Computed values

vanadium aluminum carbide [No. 160] by DFT-PBEsol => Debye temperature (elastic) 763.5 K [measured: V2AlC (211 MAX phase, P63/mmc): Debye temperature = 658 K (calorimetric)]